Calculated properties

1. wurtzite AlN, Co_Al, net charge +2 e: DFT-r2SCAN Co self-force constant along the softest principal axis 24.0 eV/Å², intermediate principal value of the onsite force-constant tensor Φ_ii of the cobalt atom 26.4 eV/Å², on-site spring constant k_max of cobalt in the direction of greatest stiffness 26.4 eV/Å²